PBE0-D3(BJ) predicts that the gas-phase reaction InF2Cl → InFCl + F has an In-F bond length to the leaving ligand in the reactant of 1.923 Å, a Σ(Wiberg-Mayer bond orders) to the leaving ligand of 0.66, a relaxed bond stiffness (inverse compliance) of the bond being cleaved of 367 N/m, a total Bader charge of the departing ligand in the reactant complex of -0.70 e and a D_e to unrelaxed fragments of 424 kJ mol⁻¹.